{"formula": "reactant complex of the gas-phase ligand exchange Ti(CH3)Cl3 + Al(N(CH3)2)3 → Ti(N(CH3)2)(CH3)Cl2 + Al(N(CH3)2)2Cl", "case": "calculated as a singlet", "xc": "ωB97X-D3(BJ)", "Ti–Cl distance (bond broken in the reaction) [Å]": 2.20, "Ti-Cl Mayer bond order (bond broken by the reaction)": 1.22, "Al–N distance (bond broken in the reaction) [Å]": 2.00, "Al-N Mayer bond order (bond broken by the reaction)": 0.48, "distance between the Ti and N atoms that become bonded in the reaction [Å]": 1.96, "Ti-N MBO (bond formed on reaction)": 0.87}